Computed values

Compound  Space group  Theory  Result
Na₅LiBi₂O₈  Cmmm  r²SCAN  average distance from Na to its 6 nearest neighbors 2.412 Å
KNa₂Ga₃Te₆  C2/m  r²SCAN  average distance from Na to its 6 nearest neighbors 3.311 Å; average distance from K to its 6 nearest neighbors 3.386 Å
KNaLi₂Ti₂Cr₂Se₈  C2/m  r²SCAN  average distance from Na to its 6 nearest neighbors 2.957 Å; average distance from K to its 6 nearest neighbors 3.009 Å